First-principles data

| Compound | Symmetry | System | Theory | Remark | Energy of substitution [eV] |
|---|---|---|---|---|---|
| La2Zn4SnGe3 | C222 | In substituting for Ge (4-fold site), 1 in every 9 substituted | HSE06 | doubtful: it includes the strain energy of another functional's geometry | -0.2 |
| H4FeO2Br2 | C2/m | Cr substituting for Fe, 1 in 5 | HSE06 | doubtful: it includes the strain energy of another functional's geometry | -0.5 |
| tetragonal PbTiO3 | - | H substituting for O (1-fold site), 1 in every 18 substituted | HSE06 | doubtful: it relaxed to a cell whose proportions differ from the given one's by over 8% | 4.4 |
| B-V2O5 | C2/c | Sn substituting for vanadium, 1 in every 12 substituted | HSE06 | doubtful: it includes the strain energy of another functional's geometry | 5.4 |
| AgCuCdGeSe4 | I-4 | Ni substituting for Ag, 1 in every 4 substituted | HSE06 | doubtful: it includes the strain energy of another functional's geometry | -0.2 |
| Co5Al6 | C2/m | Fe substituting for Co (14-fold site), 1 in every 15 substituted | SOGGA | - | 0.4 |
| U2SbN2 | P-3m1 | Se substituting for Sb, 1 in every 6 substituted | PBEsol | - | -1.6 |
| anti-CdI2-type Ti2O | - | N substituting for O, 1 in every 9 substituted | HSE06 | - | 1.3 |
| La3GeS2 | P-3m1 | Sb substituting for Ge, 1 in every 4 substituted | r2SCAN | - | -0.9 |
| cubic GaN | - | B substituting for Ga, 1 in every 16 substituted | r2SCAN | - | 0.4 |
| BeHgS2 | P-4m2 | Ag substituting for Hg, 1 in every 8 substituted | r2SCAN | - | 0.6 |
| Ga4P2AsSb | Pm | Si substituting for As, 1 in every 4 substituted | r2SCAN | doubtful | 1.2 |
| InNbO4 | P2/c | Lu substituting for Nb, 1 in 4 | r2SCAN | - | 3.7 |
| In4BSb5 | Cm | Ga substituting for In (site 1 of 2), 1 in 12 | PBEsol | - | -0.1 |
| Ti4GaGe7 | C2 | Pb substituting for Ge (site 1 of 5), 1 in 28 | LDA | doubtful: it includes the strain energy of another functional's geometry | 1.7 |
| Hf3ZrRh2 | P4mm | Nb substituting for Zr, 1 in every 4 substituted | HSE06 | - | 0.4 |